* bare Cu(111), full inhibitor layer of (dimethylamino)dimethyl(octyl)silane (bound by SiMe2(nOct)(NMe2) → SiC12H28N* + ½ H2), 1.48 nm² cell, 1.3 molecules per nm²: r2SCAN+rVV10 average length of the C–Cu bonds anchoring the molecules to the surface 2.23 angstrom, average length of the N–Cu bonds anchoring the molecules to the surface 2.25 angstrom, mean charge of a molecule's largest adsorbed fragment from Bader analysis -0.43 e, change in the cell's dipole moment from the uninhibited surface (positive if its positive end points outward) 1.20 e Å